Computed values

Task: estimate the r2SCAN result for an O atom (bonded to 1 In and 2 Ga; 2.98 Å from the defect) at interstitial H (charge -1; as H on metal; nearest metals Ga at 1.6 Å, In at 2.1 Å, Ga at 2.8 Å, Ga at 2.8 Å and Ga at 2.8 Å) in amorphous In-Ga oxide (In:Ga = 1:2) (remark: not checked against measurements; a learned potential made the glass; usually not the lowest form at this charge; without the cell's charged background, about 0.2 eV higher per unit of positive charge; with the core hole its sign may differ).
Answer: O 1s binding energy shift in the initial-state approximation, relative to the O mean in the pristine film 0.24 eV and initial-state ΔBE(O 1s) vs. the same atom without the defect -0.09 eV

Task: estimate the optB88-vdW//rev-vdW-DF2 result for the reaction CO* → C* + O* on Si-terminated Mo3Si(110) precovered with 3.0 CO per nm² (1.35 nm² cell) (remark: the same calculation in rev-vdW-DF2 missed its lab check on clean surfaces' barriers; any barrier to entering the layer is left out).
Answer: transition-state energy relative to the gas-phase reactant 0.26 eV

Task: estimate the r2SCAN result for an In atom (neighbours O at 2.08, 2.11, 2.13, 2.31 and 2.41 Å; H at 1.94 Å; nearest metal In at 3.12 Å; 1.94 Å from the defect) at an O vacancy holding two H (charge +2; as one H on metal and a hydroxyl; the missing O was bonded to 3 In and 1 Ga; nearest metals In at 2.1 Å, In at 2.2 Å, Ga at 2.4 Å, In at 2.4 Å and Ga at 3.7 Å) in amorphous In-Ga-Zn oxide (In:Ga:Zn = 3:2:1) (remark: such values missed their lab check, which had only other elements; a learned potential made the glass).
Answer: C_Q (e²qQ/h) of ¹¹⁵In 337 MHz and asymmetry parameter η of the electric field gradient tensor 0.34

Q: What does r2SCAN + Landauer transport give for Ru replacing Ti at the (113) twin boundary of C54-type TiSi2 (1.4 solute atoms per nm², with a the shortest axis and c the longest) (remark: this method missed its lab check on pure metals' clean boundaries; may not be converged)?
A: The increase in resistance-area product over the clean boundary is 0.26 fΩ m², the resistance–area product (RA) is 1.93 fΩ m², the electron reflection coefficient R (mean) is 53.8 % and the Landauer conductance per unit area is 0.2780 ×10¹⁵ S/m².

Q: What does PBEsol on HSE06 geometries give for Ga incorporated on the Zr sublattice paired with Hf incorporated on the Zr sublattice in monoclinic ZrO2 (charge 0, spin 1/2, about C1 symmetry, nucleus: Ga with 6 O at 1.91 to 2.17 Å, part of the defect, 2.17 Å from the atom with the most spin) (remark: a lower, rearranged state exists)?
A: The ⁶⁹Ga quadrupole coupling constant is 20.2 MHz and the N↑ − N↓ in the atom's Voronoi cell is -0.006 electrons.

Q: What does BEEF-vdW on rev-vdW-DF2 geometries give for an ordered monolayer of the carboxylic acid C7HF5O2 (R-COOH → RCOO* + ½ H2, R = pentafluorophenyl) on bare Cu(100) substrate (remark: not checked against measurements; a small difference, which magnifies errors)?
A: The reaction energy ΔEr per molecule inserted into the monolayer (from 2.63 to 3.16 molecules/nm², negative if downhill) is -1.2 eV and the reaction energy ΔEr per molecule inserted into the monolayer (from 3.16 to 3.94 molecules/nm², negative if downhill) is -1.5 eV.

Task: estimate the r2SCAN result for the •Ge≡Ge3 defect near the SiO2/Ge(001) interface (1.1 Å into the Ge from interface 2, total charge +1, reaction: Ge-H + H in a bond of the channel → bare Ge + H2) (remark: one path at one site in one model; not checked against measurements).
Answer: forward barrier height 0.93 eV

Task: estimate the LAK on r2SCAN geometries result for an O atom (bonded to 1 In and 3 Ga; 3.37 Å from the defect) at an O vacancy holding one H (charge -1; as H on metal; the missing O was bonded to 1 In, 2 Ga and 1 Zn; nearest metals In at 1.6 Å, Ga at 2.0 Å, Ga at 2.1 Å, Zn at 2.7 Å and Ga at 3.5 Å) in a-In–Ga–Zn–O with cation ratio In:Ga:Zn = 2:3:1 (remark: such values missed their lab check; a learned potential made the glass; it may ionize in a larger cell; metals trap two of the electrons, and in HSE06 such forms are almost never as stable as charge +1; the sign means little, as η is near 1).
Answer: C_Q(¹⁷O) -2.10 MHz

Q: What does r2SCAN give for BP (F-43m) with 3.12% of the B atoms replaced by Ge (1.3×10²¹ cm⁻³) (periodic array of neutral dopants, at the undoped r2SCAN lattice, no spin-orbit coupling) (remark: the same calculation in HSE06 missed its lab check)?
A: The theoretical change in Eg on adding as many electrons to the undoped host in jellium is -0.010 eV, the optical effective mass of the undoped host with the same number of electrons added in a jellium background is 0.413 mₑ and the Drude plasma frequency of the pristine host with the same electron concentration and a uniform compensating background is 2.11 eV.

Task: estimate the r2SCAN+rVV10 result for a free-standing (112) slab of tetragonal (P42/nmc) HfO2 with 8 cation layers (indexed on a 3.6 × 3.6 × 5.2 Å cell, with 1 × (O added as a peroxide) on each face per 36 Å² cell) (remark: not checked against measurements).
Answer: tensile (+) or compressive (−) surface stress along the cell's 5.04 Å axis -1.01 N/m and magnitude of the shear component of the surface stress along the 5.04 Å axis 0.03 N/m

Task: estimate the rev-vdW-DF2 result for the reaction CO* → C* + O* on Si-terminated TaSi2(10-12) precovered with 15.7 Si per nm² (1.53 nm² cell) (remark: the layer has a lower arrangement that the search missed; the saddle has no imaginary mode on a rigid slab; the surface itself rearranges; the layer is metastable).
Answer: C-O separation at the saddle point for the dissociating bond 1.57 angstrom, Q_ads^TS (Bader, net) -2.79 e and ZPE correction to the forward barrier -0.03 eV

Task: estimate the HSE06 result for N incorporated on the O sublattice paired with N incorporated on the O sublattice in periclase (MgO) (in its lowest form at each charge) (remark: the supercell may bias an open shell's anisotropy; not checked against measurements).
Answer: lower bound over defect orientations of the formation energy change per unit tensile biaxial strain in the (001) plane, charge +2, Fermi level at VBM -254 meV/%, maximum dE_f/dε over defect orientations for biaxial tensile strain in the (001) plane, q = +2, EF at the VBM -181 meV/%, rate of change of the formation energy with uniaxial-stress tensile strain along [110], q = +2, Fermi energy at the valence band edge, lowest value over orientations -227 meV/% and max ∂E_form/∂ε for [110] uniaxial stress, tension positive, maximum taken over orientations, charge state q = +2, εF = VBM -16 meV/%

Task: estimate the LAK on r2SCAN geometries result for an In atom (bonded to 5 O; 3.58 Å from the defect) at interstitial H (charge +1; as a hydroxyl; nearest metals Zn at 2.2 Å, Zn at 2.3 Å, Zn at 2.4 Å, Zn at 2.5 Å and Zn at 2.6 Å) in non-crystalline In-Zn oxide of metal composition In:Zn = 1:5 (remark: such values missed their lab check, which had only other elements; a learned potential made the glass).
Answer: C_Q (e²qQ/h) of ¹¹⁵In 154 MHz

Task: estimate the ωB97M-V/SMD//B3LYP-D4 with 12 explicit outer waters result for aqueous [Au(C2H3O2)2(H2O)2]⁺ (square planar, singlet, ligand bound by 2 carboxyl O; ligand, in any protonation state: acetate).
Answer: total IAO charge on the outer water molecules 0.28 e

Task: estimate the HSE06 on r2SCAN+rVV10 geometries result for (Li, Sc)-codoped w-ZnO with Li on 4.17% and Sc on 4.17% of cation sites (stress-free, one quasi-random Zn44Li2Sc2O48 cell, lowest unconstrained path found for polarization reversal in 48 formula units).
Answer: theoretical E_gap (at the transition state) 2.67 eV

Task: estimate the RPBE//rev-vdW-DF2 result for the dissociation of adsorbed SiH3Cl into adsorbed SiH2Cl and adsorbed H on the Si-terminated (011) surface of IrSi (b < a < c setting) precovered with 10.2 F per nm² (1.57 nm² cell) (remark: the layer has a lower arrangement that the search missed; the saddle has no imaginary mode on a rigid slab; the surface itself rearranges; counts from the reactant's rearranged layer; the top may be too high, as its layer is in a higher form than the reactant's; the search may have missed a lower arrangement of the layer; may include a further rebuilding of the surface; any barrier to entering the layer is left out; DFT didn't follow the whole path).
Answer: transition-state energy relative to the gas-phase reactant 0.69 eV

Task: estimate the HSE06 result for near-interface Ga vacancy in a pseudomorphic Al0.25Ga0.75N/GaN(0001) heterostructure (1.0 Å into the Al0.25Ga0.75N from interface 2, the N face, (000-1), of GaN against Al0.25Ga0.75N, at a site bonded to 4 N) (remark: one site in one model; this method missed its lab check).
Answer: 0/-1 trap level above the GaN valence band edge 1.36 eV, trap level (0/-1) below EC of GaN 1.86 eV, 0/-1 trap level above the Al0.25Ga0.75N valence band edge 1.57 eV, trap level (0/-1) below EC of Al0.25Ga0.75N 2.14 eV, -1/-2 trap level above the GaN valence band edge 1.75 eV and trap level (-1/-2) below EC of GaN 1.46 eV

Task: estimate the HSE06+D3(BJ) result for the S_O defect near the amorphous HfO2/1L WS2 interface (1.3 Å into the amorphous HfO2 from interface 1, at a site bonded to 3 Hf) (remark: one site in one model).
Answer: net spin magnetic moment in charge state +2 0.00 μ_B, shortest bond distance from the S atom, to a neighbouring O, charge state +2 1.696 angstrom and atomic charge of S in the intrinsic atomic orbital basis, charge state +2 0.05 e

Task: estimate the r2SCAN result for In_P near the Al2O3/In-terminated InP(001) interface (1.1 Å into the InP from interface 2, the lower cation-terminated (001) face of InP against Al2O3, at a site bonded to 4 In) (remark: one site in one model; includes a wider rearrangement of the stack; the same calculation in HSE06 missed its lab check).
Answer: +4/+2 trap level above the InP valence band edge 0.06 eV and +2/0 trap level above the InP valence band edge 0.64 eV

Q: What does r2SCAN+rVV10 give for the reaction GeH3* → GeH2* + H* (decomposition of an adsorbed fragment; the group's H moves to a surface Si atom that is two bonds from its site, and its Ge atom bonds to a surface Si atom that is bonded to its site) at two neighbouring rebonded atoms at a step's foot (Si-GeH3 and Si-H) on rebonded SB-stepped Si(001)-2×1 surface (otherwise bare) (4.73 nm² cell) (remark: not checked against measurements; a bare dimer is flat rather than buckled in some state; a structure isn't fully relaxed; its electronic state is in doubt; the steps were kept buckled, though a level form with spins is lower in some methods)?
A: The ΔEr (product at best site found) is -1.03 eV.

Task: estimate the RPBE ΔSCF on r2SCAN+rVV10 geometries result for a C atom (bonded to 3 H and N; C-N 1.45 Å) of intact adsorbed AlH3(NMe3) on (2×2)-O_fcc/Ir(111) at θ_O = 0.25 (coverage 0.98 per nm²) (remark: not checked against measurements; at best metastable, as a reacted form is lower).
Answer: core-level C 1s binding-energy shift (relative to C bonded to 3 H and N in gaseous AlH3(NMe3), after adding the adsorbate-free surface's work function) -2.20 eV

Q: What does PBEsol ΔSCF on r2SCAN+rVV10 geometries give for an F atom (in ClF2; bonded to Cl, and to In of the surface) of reacted ClF3 (split into ClF2 (on In and O) and F (on Zn)) on bare amorphous InGaZnO4 (coverage 0.86 per nm²) (remark: not checked against measurements; one small patch, and a learned potential made the glass; other products may be lower; less sure, as electrons probably drifted into a level that the hole pulls down)?
A: The F 1s binding energy shift with respect to the mean F bonded to Cl in the free ClF3 molecule (3 atoms) is -2.30 eV.

Task: estimate the r2SCAN+rVV10//rev-vdW-DF2 result for SiHCH3 adsorbed on the (010) surface of NiSi with mixed Ni/Si termination (lattice parameters b < a < c) (remark: the same calculation in rev-vdW-DF2 missed its lab check; some starts fell apart, so it may be short-lived).
Answer: formation energy taking CH4(g), SiH4(g) and H2(g) as reference states -1.24 eV

Q: What does transition-state theory on r2SCAN+rVV10 give for the ligand transfer Cl* + H(Me2amd) → Me2amd* + HCl (Me2amd = N,N'-dimethylacetamidinate), which hands Me2amd to the added Co atom (originally bonded to 4 Cl) on (10-14) surface of CoCl2 with one extra CoCl2 unit (1.49 nm² cell) (remark: this method missed its lab check on barriers; the products lie above the transition state)?
A: The lg(k/s⁻¹) at 150 °C, reactant already adsorbed is -3.9, the lg(k/s⁻¹) at 250 °C, reactant already adsorbed is -0.4 and the lg(k/s⁻¹) at 350 °C, reactant already adsorbed is 2.0.